Simulation summary

- amorphous gallium zinc oxide with an atomic Ga:Zn ratio of 2:1, Ga atom (bonded to 4 O; 3.39 Å from the defect) at interstitial H (charge -1; as a hydroxyl; nearest metals Ga at 2.4 Å, Ga at 2.5 Å, Ga at 2.6 Å, Ga at 2.8 Å and Zn at 3.0 Å): LAK on r2SCAN geometries (remark: such values missed their lab check; a learned potential made the glass; metals trap two of the electrons; includes a lasting rearrangement of the glass) ⁷¹Ga QCC (C_Q) 11.8 MHz
- amorphous In-Ga oxide (In:Ga = 1:5), Ga atom (bonded to 4 O; 3.03 Å from the defect) at an O vacancy holding two H (charge +2; as one H on metal and a hydroxyl; the missing O was bonded to 1 In and 2 Ga; nearest metals Ga at 1.8 Å, Ga at 1.9 Å, In at 2.3 Å, Ga at 3.1 Å and Ga at 3.3 Å): LAK on r2SCAN geometries (remark: such values missed their lab check; a learned potential made the glass; the sign means little, as η is near 1) ⁷¹Ga QCC (C_Q) -18.2 MHz
- amorphous indium gallium oxide with an atomic In:Ga ratio of 1:2, Ga atom (with a share of the trapped electrons; neighbours O at 1.84 and 2.07 Å; nearest metal In at 2.75 Å; 0.8 Å from the defect) at an O vacancy with one H 2.7 Å away (charge -1; as H on metal; the missing O was bonded to 1 In and 2 Ga; the metals nearest to the vacant site are Ga at 0.8 Å, In at 2.3 Å, Ga at 2.8 Å, Ga at 3.2 Å and Ga at 3.5 Å): HSE06 on r2SCAN geometries (remark: such values missed their lab check; a learned potential made the glass; metals trap two of the electrons, and in HSE06 such forms are almost never as stable as charge +1; the sign means little, as η is near 1) ⁷¹Ga QCC (C_Q) -44.8 MHz, EFG tensor asymmetry 0.93
- amorphous Ga₂O₃, Ga atom (bonded to 5 O; 3.99 Å from the defect) at an O vacancy (charge 0; the missing O was bonded to 3 Ga; nearest metals Ga at 1.6 Å, Ga at 1.8 Å, Ga at 2.1 Å, Ga at 3.1 Å and Ga at 3.3 Å): HSE06 on r2SCAN geometries (remark: such values missed their lab check; a learned potential made the glass) ⁷¹Ga QCC (C_Q) 30.0 MHz
- a-InGaZnO (In:Ga:Zn = 1:4:1), Ga atom (bonded to 4 O; 3.35 Å from the defect) at an O vacancy (charge 0; the missing O was bonded to 1 In and 2 Ga; nearest metals Ga at 1.3 Å, In at 1.9 Å, Ga at 2.0 Å, Zn at 3.3 Å and Ga at 3.4 Å): LAK on r2SCAN geometries (remark: such values missed their lab check; a learned potential made the glass) ⁷¹Ga QCC (C_Q) 20.8 MHz
- amorphous Ga-Zn oxide (Ga:Zn = 5:1), Ga atom (with a share of the trapped electrons; neighbours O at 1.90, 1.91, 1.94 and 2.24 Å; nearest metal Ga at 2.76 Å; 1.72 Å from the defect) at an O vacancy with one H 2.4 Å away (charge -1; as H on metal; the missing O was bonded to 3 Ga; the metals nearest to the vacant site are Ga at 1.5 Å, Ga at 1.7 Å, Ga at 2.1 Å, Ga at 3.1 Å and Zn at 3.4 Å): DFT (r2SCAN) (remark: such values missed their lab check; a learned potential made the glass; metals trap two of the electrons; the sign means little, as η is near 1) ⁷¹Ga QCC (C_Q) -18.2 MHz, EFG tensor asymmetry 0.97